{"compound": "orthorhombic Sc₃InN₄", "space_group": "#69", "system": "neutral Vac_In defect, 32-site supercell, all Δμ = 0 relative to the elemental phases", "method": "SCAN", "remark": "doubtful: it includes the strain energy of another functional's geometry", "formation energy [eV]": 5.27}
{"compound": "monoclinic Sb₄S₄BrI₃", "space_group": "#6", "system": "neutral Vac_S defect (site 1 of 4), 24-site supercell, all Δμ = 0 relative to the elemental phases", "method": "PBE+D3(BJ)", "formation energy [eV]": 1.61}
{"compound": "WVS3Se", "space_group": "P3m1", "system": "neutral S vacancy (site 3 of 3), 24-atom cell, from the pure elements", "method": "MACE-MPA-0 (machine-learned potential)", "remark": "doubtful: it includes the strain energy of another functional's geometry", "formation energy [eV]": 2.73}
{"compound": "orthorhombic PdNiSi₂", "space_group": "#31", "system": "neutral Pd_Ni defect, 32-site supercell, all Δμ = 0 relative to the elemental phases", "method": "SevenNet-l3i5 (machine-learned potential)", "formation energy [eV]": -0.06}
{"compound": "cubic Ta₂VOs", "space_group": "#225", "system": "neutral Va_Os defect, 32-site supercell, all Δμ = 0 relative to the elemental phases", "method": "PW91", "remark": "doubtful: it includes the strain energy of another functional's geometry", "formation energy [eV]": 4.37}
{"compound": "trigonal Si₂CGe", "space_group": "#156", "system": "neutral Vac_Si defect (site 1 of 6), 36-site supercell, all Δμ = 0 relative to the elemental phases", "method": "PET-OMat-S (machine-learned potential)", "formation energy [eV]": -1.55}
{"compound": "tetragonal Th₃Al₂", "space_group": "#127", "system": "neutral Thᵢ defect, Th-rich environment, 30 atoms per supercell", "method": "PBEsol", "formation energy [eV]": 2.72}
{"compound": "rhombohedral ScIn₂AlO₆", "space_group": "#146", "system": "neutral In_Al defect, 40-site supercell, all Δμ = 0 relative to the elemental phases", "method": "optB88-vdW", "remark": "doubtful: it includes the strain energy of another functional's geometry", "formation energy [eV]": 5.09}
{"compound": "monoclinic Pt₂SSe₃", "space_group": "#6", "system": "neutral Vac_Se defect (site 3 of 3), 24-site supercell, all Δμ = 0 relative to the elemental phases", "method": "PBE+D3(BJ)", "formation energy [eV]": 2.04}
{"compound": "orthorhombic HfZrTiN₃", "space_group": "#44", "system": "neutral Zr_Hf defect, 30-site supercell, all Δμ = 0 relative to the elemental phases", "method": "PET-MAD-S 1.6 (machine-learned potential)", "formation energy [eV]": 0.01}
{"compound": "Hf3ZrO8", "space_group": "P-4m2", "system": "neutral Zr-on-Hf antisite (site 1 of 2), 48-atom cell, from the pure elements", "method": "MACE-MPA-0+D3(BJ) (machine-learned potential)", "formation energy [eV]": 0.62}
{"compound": "cubic Fe₃AlH", "space_group": "#221", "system": "neutral Vac_Fe defect, 40-site supercell, all Δμ = 0 relative to the elemental phases", "method": "MACE-MPA-0 (machine-learned potential)", "formation energy [eV]": 1.10}
{"compound": "Hf4N3", "space_group": "I4/mmm", "system": "neutral N vacancy (site 2 of 2), 35-atom cell, Hf-rich", "method": "PET-OMat-S (machine-learned potential)", "formation energy [eV]": 0.11}
{"compound": "monoclinic Ga₃AlO₆", "space_group": "#8", "system": "neutral Vac_O defect (site 5 of 6), 30-site supercell, all Δμ = 0 relative to the elemental phases", "method": "LAK", "remark": "doubtful: it includes the strain energy of another functional's geometry", "formation energy [eV]": 5.44}
{"compound": "orthorhombic GaAl₇", "space_group": "#65", "system": "neutral Ga_Al defect (next to 12 Al), Ga-rich environment, 32 atoms per supercell", "method": "PET-OMat-S (machine-learned potential)", "formation energy [eV]": 0.12}
{"compound": "orthorhombic Nb₃WSi₈", "space_group": "#71", "system": "neutral Vac_Nb defect (site 1 of 2), 36-site supercell, all Δμ = 0 relative to the elemental phases", "method": "PBE", "formation energy [eV]": 4.38}
{"compound": "SnSiO4", "space_group": "Cmmm", "system": "neutral O interstitial, 24-atom cell, from the pure elements", "method": "PBEsol", "remark": "doubtful: it includes the strain energy of another functional's geometry", "formation energy [eV]": 1.52}
{"compound": "triclinic HfZr₃O₈", "space_group": "#1", "system": "neutral Vac_Zr defect (site 3 of 3), 36-site supercell, all Δμ = 0 relative to the elemental phases", "method": "PBE", "formation energy [eV]": 16.11}
{"compound": "tetragonal TiZrN₂", "space_group": "#123", "system": "neutral Vac_Ti defect, 32-site supercell, all Δμ = 0 relative to the elemental phases", "method": "PBE", "formation energy [eV]": 2.55}
{"compound": "rhombohedral In₃AlAs₄", "space_group": "#160", "system": "neutral As_In defect (site 3 of 3), 32-site supercell, all Δμ = 0 relative to the elemental phases", "method": "PBEsol", "formation energy [eV]": 1.54}
{"compound": "rhombohedral B₂NP", "space_group": "#160", "system": "neutral Vac_B defect (next to 1 N), 28-site supercell, all Δμ = 0 relative to the elemental phases", "method": "PBE", "formation energy [eV]": 1.02}
{"compound": "tetragonal BaRuNiAs₂", "space_group": "#119", "system": "neutral Vac_Ru defect, 25-site supercell, all Δμ = 0 relative to the elemental phases", "method": "MACE-MPA-0 (machine-learned potential)", "formation energy [eV]": 0.77}
{"compound": "Ge3Si5", "space_group": "Amm2", "system": "neutral Ge vacancy (site 1 of 2), under +4.5% of biaxial strain in the (001) plane, 32-atom cell, Ge-rich", "method": "PBEsol", "remark": "doubtful", "formation energy [eV]": 3.35}
{"compound": "hexagonal YRu₃B₂", "space_group": "#191", "system": "neutral Vac_B defect, 36-site supercell, all Δμ = 0 relative to the elemental phases", "method": "r2SCAN", "formation energy [eV]": 2.35}
{"compound": "orthorhombic TiVO₄", "space_group": "#65", "system": "neutral antisite vanadium on the Ti sublattice, 24-site supercell, all Δμ = 0 relative to the elemental phases", "method": "PBEsol", "formation energy [eV]": 1.86}
{"compound": "trigonal GaInSb₂", "space_group": "#156", "system": "neutral Vac_In defect, 36-site supercell, all Δμ = 0 relative to the elemental phases", "method": "PBE+D3(BJ)", "remark": "doubtful: it includes the strain energy of another functional's geometry", "formation energy [eV]": 2.08}
{"compound": "Bi₂Sb₄Te₉", "system": "neutral Sb_Te defect (site 3 of 9) in a sheet, 30-site supercell, all Δμ = 0 relative to the elemental phases", "method": "PBE+D3(BJ)", "remark": "doubtful: it includes the strain energy of another functional's geometry", "formation energy [eV]": 1.14}
{"compound": "SnSi7C8", "space_group": "Pm", "system": "neutral Si vacancy (site 5 of 7), 32-atom cell, from the pure elements", "method": "LAK", "remark": "doubtful: it includes the strain energy of another functional's geometry", "formation energy [eV]": 6.33}
{"compound": "marcasite-type RuAs₂", "space_group": "#58", "system": "neutral Vac_As defect, Ru-rich environment, 24 atoms per supercell", "method": "r2SCAN", "formation energy [eV]": 2.69}
{"compound": "CdMnSSe", "space_group": "R3m", "system": "neutral Cd-on-Mn antisite, 32-atom cell, from the pure elements", "method": "PBEsol", "formation energy [eV]": -0.26}
{"compound": "Ag3Co3Sn2", "space_group": "R-3m", "system": "neutral Sn vacancy, 32-atom cell, from the pure elements", "method": "PBE", "formation energy [eV]": 1.91}
{"compound": "wurtzite ZnO", "system": "neutral Hᵢ defect, O-rich environment, 36 atoms per supercell", "method": "SCAN", "remark": "doubtful: it includes the strain energy of another functional's geometry", "formation energy [eV]": 1.42}